Ga4Al3InSb8 (R3m); hybrid DFT (HSE06) (remark: doubtful: it includes the strain energy of another functional's geometry); E_mix (ref. GaAlSb2 and GaInSb2, both R3m): 2.163 meV per atom